aqueous [MoO2(C2H4NO2)(OH)(H2O)], octahedral, singlet, ligand bound by 1 O on N and 1 carbonyl O, protonated at amide N; ligand, in any protonation state: acetohydroxamate
functional: B3LYP-D4/C-PCM with 12 explicit outer waters
mean bond length from Mo to the ligand's O on N: 2.026 Å
mean bond length from Mo to the ligand's carbonyl O: 2.242 Å
mean bond length from Mo to oxo: 1.726 Å
mean bond length from Mo to hydroxide: 1.857 Å
mean bond length from Mo to water: 2.318 Å
number of hydrogen bonds donated to the outer waters: 4